DFT results

r2SCAN+rVV10 predicts that the 2D heterostructure MoTe2/WTe2 has a binding energy E_b of 17.1 meV/Å², an interlayer distance d of 3.90 Å and an interfacial dipole step ΔV of 0.0470 eV.
r2SCAN+rVV10 predicts that rhombohedral Ni3Se2(01-12) grown on orthorhombic BaSiO3(001) has a closest atomic contact across the interface of 1.94 Å and an interface dipole barrier of 1.07 eV.
r2SCAN meta-GGA gives Li/InGaP2(001) an interfacial energy of -2.30 J m-2.
HSE06 with r2SCAN's spin-orbit shift predicts that the 2D heterostructure HfSe2/PtSe2 has a theoretical E_g(PtSe2) of 1.74 eV and a theoretical E_g(HfSe2) of 1.13 eV.
r2SCAN+rVV10 with HSE06 band edges predicts that Pm-3m Sc3InN(100) on I-42m NiSi3P4(100) (remark: this method failed a lab check: a barrier's change between two metals on one substrate) has an electron injection barrier of 0.568 eV and a hole injection barrier of 0.344 eV.
r2SCAN+rVV10 with HSE06 band edges gives a hexagonal Be(10-11)/orthorhombic BiInO3(100) stack, lattice match 3 (remark: this method failed a lab check: a barrier's change between two metals on one substrate) an electron injection barrier of 1.46 eV and a hole injection barrier of 2.38 eV.
r2SCAN+rVV10 predicts that Pm-3m LaZn(110) on P63/mmc La(0001) has a work of interfacial separation of 1.64 J m-2, a closest atomic contact across the interface of 3.03 Å and a work function difference (LaZn minus La) of -0.220 eV.
r2SCAN+rVV10 with HSE06 band edges predicts that Fm-3m Mg2Si(111) on Fm-3m CaF2(111) has a valence band offset of Mg2Si with respect to CaF2 of 7.47 eV and a conduction band offset of Mg2Si with respect to CaF2 of -1.49 eV.
r2SCAN+rVV10 predicts that Fm-3m SrO(100) on F-43m GaSb(110) has a work of interfacial separation of 0.468 J m-2, a closest atomic contact across the interface of 1.88 Å and an interface dipole barrier of -1.98 eV.
HSE06 + spin-orbit coupling predicts that the GaAs–SiGe (Ge fraction 0.90625) heterointerface, strained to GaAs (110) (remark: this method failed a lab check: barrier for electrons) has a conduction band offset of Si0.09375Ge0.90625 with respect to GaAs of -0.0259 eV.
r2SCAN+rVV10 predicts that cubic RuAl(100) grown on cubic ErMg(100) has a work of interfacial separation of 4.60 J m-2, a closest atomic contact across the interface of 2.58 Å and a work function difference (RuAl minus ErMg) of 1.53 eV.
r2SCAN with HSE06 band edges predicts that PdSi/InGaP2(001) (remark: this method failed a lab check: a barrier's change between two contacts on one III–V crystal; this method failed a lab check: a barrier's change between two nitrides or other such compounds on Si or Ge) has an electron injection barrier of 1.03 eV and a hole injection barrier of 0.706 eV.